CuAl (#12), cell with β = 125° by r²SCAN + defect scattering theory (remark: not checked against measurements; this defect holds the excess only above a site fraction of about 6e-04 at 400 °C) → residual resistivity per at.% excess Al in the dilute limit, with Al_Cu antisites at the 2a Cu site 3.00 uOhm cm
2H-MoS2 (#194), N_S defect, 2H polytype, at the measured lattice, charge 0, C3v symmetry, local vibrational mode: the highest of 3 by r2SCAN meta-GGA → Δω_harm (¹⁴N → ¹⁵N at the defect N) -17.4 cm^-1
F_O in an MIM capacitor (orthorhombic Hf0.5Zr0.5O2 insulator, TiN(111) electrodes), 8.6 Å from the electrode's outer plane at interface 2, in the orthorhombic Hf0.5Zr0.5O2, at a site bonded to 2 Hf + 1 Zr, 6.3×10¹³ per cm² by r2SCAN meta-GGA (remark: one site in one model; far spins add noise; not checked against measurements) → formation energy with the electron reservoir at the electrode Fermi level and F2 and O2 molecules as the atomic reservoirs 0.87 eV
gaseous ZrF4(OH2), name: aquatetrafluorozirconium by ωB97X-D3(BJ) → shortest centre–ligand Zr–F bond distance 1.906 angstrom, max. central atom-ligand distance d(Zr-F) 1.927 angstrom, zirconium–oxygen distance 2.390 angstrom, smallest F–Zr–F valence angle 100 deg, maximum bond angle θ(F-Zr-F) 120 deg, narrowest F–Zr–O angle 76 deg
a free-standing (111) film of 5 cation layers cut from polar orthorhombic (Pca21) HfO2, polar axis c, with 2 H2O taken up on each face per 45 Å² cell by PBEsol on r²SCAN+rVV10 geometries (remark: the same calculation in r2SCAN+rVV10 missed its lab check; includes the effect of the field from its faces' net charge) → reaction energy per H2O taken up by the bare film (negative if exothermic) -1.388 eV
amorphous In-Ga-Zn oxide (In:Ga:Zn = 5:1:6), Zn atom (bonded to 4 O at 1.96 to 2.02 Å), defect-free, quenched sample 3 by HSE06 on r²SCAN geometries (remark: such values missed their lab check; a learned potential made the glass; the sign means little, as η is near 1) → nuclear quadrupole coupling constant C_Q of ⁶⁷Zn 14.8 MHz
zinc blende GaN with Sc on 29.2% of the cation sites, stress-free, one quasi-random Ga34Sc14N48 cell by DFT-LDA → a-axis lattice constant 4.558 angstrom
NH3* dissociation to NH2* and H* on Ir(111) with 1.9 preadsorbed methylcyclopentadienyl groups per nm², 1.61 nm² cell by rev-vdW-DF2 (remark: this method missed its lab check on clean surfaces' barriers; the clean surface's cell may differ in width) → ΔEa,app (covered − clean), with gas-phase reference states 0.19 eV
a-InGaZnO4 (low density, 5.53 g/cc), Zn atom (bonded to 4 O; 3.49 Å from the defect) at an O vacancy holding one H (charge +1; as H on metal; the missing O was bonded to 2 In, 1 Ga and 1 Zn; nearest metals Ga at 1.7 Å, Zn at 2.0 Å, In at 2.6 Å, In at 2.9 Å and Ga at 3.2 Å) by HSE06 on r²SCAN geometries (remark: such values missed their lab check; a learned potential made the glass) → nuclear quadrupole coupling constant C_Q of ⁶⁷Zn 22.9 MHz
amorphous multicomponent oxide with In, Ga and Zn cations in a mole ratio of 4:1:1, Zn atom (bonded to 4 O; 3.97 Å from the defect) at an O vacancy (charge +2; the missing O was bonded to 1 In, 1 Ga and 2 Zn; nearest metals In at 2.3 Å, Zn at 2.4 Å, Zn at 2.5 Å, Ga at 3.1 Å and Zn at 3.2 Å) by r2SCAN meta-GGA (remark: not checked against measurements; a learned potential made the glass; includes a lasting rearrangement of the glass; without the cell's charged background, about 0.2 eV higher per unit of positive charge; with the core hole its sign may differ) → initial-state Zn 1s core-level binding energy shift relative to the Zn average in the defect-free film -0.43 eV, ΔEB(Zn 1s, initial state) with respect to the same site in the defect-free cell -0.16 eV
LaF3(0001), reaction La(acac)* + F* + Sn(acac)2(g) → La(acac)2* + SnF(acac)(g) at a top La atom (originally bonded to 9 F), 1.33 nm² cell by r²SCAN+rVV10 (remark: not checked against measurements; a state may be metastable) → ligand-uptake reaction energy -0.12 eV
clean RuAl(110) surface, surface Al atom (bonded to 6 Ru and 3 Al, and to Cl of the adsorbate; level with the adsorbate-free surface's top heavy atom; one of 2 alike) beside reacted GaCl3 (split into ClGa (on Ru) and 2 × Cl (on Al and Ru)), coverage 1.00 per nm² by PBEsol ΔSCF on r²SCAN+rVV10 geometries (remark: its lab check passed, but had no case like this; other products may be lower) → Al 2p3/2 relative binding energy (substrate line set to zero) 0.64 eV